Crystal & Symmetry & Theory & Remark & Enthalpy of mixing ΔH$_{mix}$ from the Fm$\bar{3}$m end members AgRa$_{2}$ReO$_{6}$ and AgRa$_{2}$ReS$_{6}$ [meV atom⁻¹] \\
\hline
AgRa2ReS4O2 & I4/mmm & PET-MAD-S 1.6 (machine-learned potential) & doubtful: the cell and its end members may not have kept one structure & -45.71 \\
AgRa2ReS2O4 & I4/mmm & r²SCAN & doubtful: the cell and its end members may not have kept one structure & 62.55 \\